compound, symmetry, case, method, result
PtAl₄Si (platinum aluminum silicide), No. 123, -, DFT (r2SCAN), lattice constant a 4.243 Å; lattice constant c 5.792 Å; density 5.272 g/cm³; mean distance to the nearest neighbour 2.545 Å
TaSi₃C₄, No. 38, pressurized to 6 GPa, DFT (r2SCAN), lattice constant a 3.121 Å; lattice constant b 6.355 Å; lattice constant c 8.938 Å; density 5.869 g/cm³; mean distance to the nearest neighbour 1.903 Å; shortest distance from Si to its first shell of neighbours 1.874 Å
intermetallic Ta₂V₃W, No. 166, under biaxial strain of +1% in the (112̄0) plane, DFT (r2SCAN), lattice constant a 5.099 Å; lattice constant c 12.63 Å; density 12.36 g/cm³; mean distance to the nearest neighbour 2.677 Å; shortest distance from Ta to its first shell of neighbours 2.964 Å; longest distance from Ta to its first shell of neighbours 3.147 Å
Hf2FeIn, P4/mmm, -, DFT (r2SCAN), lattice constant a 3.040 Å; lattice constant c 7.991 Å; density 11.87 g/cm³; mean distance to the nearest neighbour 2.777 Å